Simulation summary

pyrite-type GeN2 in Pa-3 by HSE12s => calculated band gap 4.08 eV
LaTeBr in P4/nmm by WC => volume 29.6 Å³ per atom
Cu4AgNb in F-43m by MS-B86bl => formation energy 0.07 eV per atom
ZnSiN2 in R3m, at 3 GPa by HSE => calculated smallest direct gap 2.108 eV
GeSi3 in I-42d, +3% uniaxial strain along [100], other dimensions held by HSE => lowest optical phonon at the zone centre (negative if imaginary) 125.9 cm⁻¹
LuRu2Ga2B in P4/mmm by SevenNet-l3i5 (machine-learned potential) => shear modulus (Hill average) 46.31 GPa, Young's modulus (Hill average) 125.3 GPa, elastic constant C11 284.2 GPa, elastic constant C12 95.45 GPa, elastic constant C13 78.96 GPa, elastic constant C33 217.1 GPa
In3Ta5 in Cmmm by HSE => calculated band gap 0.00 eV
InCl (indium monochloride) in P63/mmc by r²SCAN => lowest optical phonon at the zone centre (negative if imaginary) -89.46 cm⁻¹
Sr2Ba2P2O in I4/mmm by r²SCAN (remark: without LO-TO splitting) => highest zone-center phonon frequency 341 cm⁻¹
CaSiO2S in P4mm by MACE-MPA-0 (machine-learned potential) (remark: without LO-TO splitting) => highest zone-center phonon frequency 566 cm⁻¹
Mg2GeTe4 in I-42m by GGA-PBEsol => elastic constant C33 24.36 GPa, elastic constant C44 14.18 GPa, Poisson's ratio (Hill average) 0.340, longitudinal speed of sound in a polycrystal 2.728 km/s, transverse speed of sound in a polycrystal 1.343 km/s, elastic Debye temperature 138.5 K
BiInO4 in Cmmm by HISS => calculated band gap 2.19 eV